Formula & System & Functional & Remark & Calculated bandgap of the undoped material [eV] \\
\hline
Ga-doped Zn$_{2}$SnO$_{4}$ (P$_{4122}$), 12.5% Ga_Zn, 3.1×10²¹ cm⁻³ & ordered array of neutral impurities, 6 nearest-neighbor O, pure host's r2SCAN lattice, local symmetry 2, spin-orbit coupling neglected & TASK on r2SCAN geometries & not checked against measurements & 2.893 \\